First-principles data

| Compound | Space group | System | Functional | Result | lab value |
|---|---|---|---|---|---|
| Ni$_{2}$Y$_{3}$Ge$_{4}$ | C2/m | - | r²SCAN | volume per atom 19 Å³ per atom | - |
| Mo2(OH)Cl5 | Pm | - | r²SCAN+rVV10 | volume per atom 21 Å³ per atom | - |
| TcCrF$_{8}$ | C2/c | - | r²SCAN | formation enthalpy -2.5 eV/atom | - |
| double perovskite MoMgBa$_{2}$O$_{6}$ | - | - | r²SCAN+rVV10 | magnetic moment 0.0 μB per atom | - |
| TlRbTe | P31m | - | r²SCAN+rVV10 | shear modulus of elasticity 6 GPa; Young's modulus E 15 GPa | - |
| SnRa$_{2}$Br$_{3}$Cl$_{3}$ | P2$_{1}$2$_{1}$2$_{1}$ | - | HSEsol | formation enthalpy -2.0 eV/atom | - |
| lithium peroxide | Pnnm | - | r²SCAN | ρ 2.15 g/cm3; decomposition energy ΔE$_{d}$ (compound minus competing phases) 34 meV atom⁻¹; E$_{coh}$ per atom 3.70 eV/atom | Li2O2 (P63/mmc): density 2.26 g/cm³ |
| glaserite-type V$_{2}$LuRb$_{3}$O$_{8}$ | - | - | HSE06 | calculated lowest direct bandgap 5.13 eV | - |
| AgCsTe | Cmcm | - | r²SCAN+rVV10 | volume per atom 41 Å³ per atom | - |
| ThAsI | R-3m | - | r²SCAN+D4 | ρ 6.61 g/cm3; decomposition energy ΔE$_{d}$ (compound minus competing phases) 141 meV atom⁻¹ | - |
| AlFeBe$_{2}$O$_{4}$ | P-3m1 | - | r²SCAN+U | volume per atom 8 Å³ per atom | - |
| Ni$_{4}$MnGe | C2/m | - | r²SCAN+rVV10 | formation enthalpy -0.2 eV/atom | - |
| Th3PbN | Pm-3m | - | r²SCAN | magnetic moment 0.0 μB per atom | - |
| RhIn | P6/mmm | - | r²SCAN | formation enthalpy -0.4 eV/atom | - |
| MnSbO$_{4}$H | P2$_{1}$ | - | r²SCAN | magnetic moment 0.0 μB per atom | - |
| NbO$_{2}$I | Pnma | - | DD-r²SCANH with spin-orbit coupling | smallest vertical gap relative to the band gap E$_{g}$, both from DD-r2SCANH 0.18 eV | - |
| phosphorus oxynitride | I-4m2 | - | HSE06 | calculated bandgap 6.6 eV | - |
| chalcopyrite zinc silicon phosphide | - | - | r²SCAN | ε$_{∞}$ (r2SCAN) 9.47 | electronic permittivity 9.26 (in the basal plane, 300 K, infrared reflectivity) |
| Cs3MnBr5 | I4/mcm | - | r²SCAN+U | ρ 3.89 g/cm3; decomposition energy ΔE$_{d}$ (compound minus competing phases) -6 meV atom⁻¹ | density 3.95 g/cm³ (Cs3CoCl5 type, X-ray density, X-ray powder diffraction) |
| Cu4SiAs3P5 | P-1 | - | HSE06 | formation enthalpy -0.1 eV/atom | - |
| Hg$_{2}$Li$_{10}$S$_{7}$ | Fmm2 | - | HSE06 | calculated lowest direct bandgap 3.77 eV | - |
| W$_{2}$EuNaO$_{6}$ | Fm-3m | - | r²SCAN | formation enthalpy -2.4 eV/atom | - |
| Tl$_{2}$PoSe$_{4}$ | C2/m | - | r²SCAN+rVV10 | volume per atom 30 Å³ per atom | - |
| Cu$_{3}$S$_{4}$ | P-4 | - | PBE | volume per atom 19 Å³ per atom | - |
| VNb$_{2}$C$_{2}$ | P3m1 | - | r²SCAN | formation enthalpy -0.5 eV/atom | - |
| PdCoTl$_{2}$Cl$_{6}$ | P4/mmm | element: Pd | PBEsol+U+V (U and V by linear response) | maximum local magnetic moment (PBEsol+U+V) 2.64 μ_B | - |
| InTaHfC | R3m | - | r²SCAN | volume per atom 16 Å³ per atom | - |
| V$_{2}$NiS$_{4}$ | C2/m | - | PBE | shear modulus of elasticity 58 GPa; Young's modulus E 146 GPa | - |
| H$_{3}$OAlF$_{4}$ | P2$_{1}$ | - | HSE06 | calculated lowest direct bandgap 9.53 eV | - |
| Cs2SnI2Br4 | Imm2 | - | DD-r²SCANH with spin-orbit coupling | smallest vertical gap relative to the band gap E$_{g}$, both from DD-r2SCANH 0.00 eV | - |
| NiAgF$_{3}$ | Imm2 | - | r²SCAN+U | maximum local magnetic moment 1.75 μ_B; saturation magnetization 0.00 T; energy advantage of parallel spin alignment over the best alternative arrangement -13 meV per magnetic atom | - |
| Hf2HgSe | P-6m2 | - | r²SCAN | ρ 12.75 g/cm3; E$_{coh}$ per atom 4.52 eV/atom; Fermi-level density of states 0.94 per eV per atom | - |